First-principles data

formula & symmetry & system & method & midgap formation energy [eV] \\
\hline
Ba2CaUO6 & C2/m, No. 12 & Nb replacing U (Nb_U), under the most favorable growth conditions for the defect & r2SCAN with HSE06 band edges & -0.03 \\